DFT results

HSE06 run on CsRbInGaO4 [I-4, #82], pressure: 3 GPa finished: calculated direct band gap = 4.092 eV
HSEsol+SOC run on InGa7Se6S2 [P3m1], -1% uniaxial strain along [11-20] finished: calculated direct band gap = 1.747 eV
HSE06 run on NaInSnF6 [P312] finished: calculated direct band gap = 4.245 eV
LDA run on LiTiPtAl [F-43m, #216], with the lattice vectors of LiTiPtIn finished: calculated direct band gap = 1.384 eV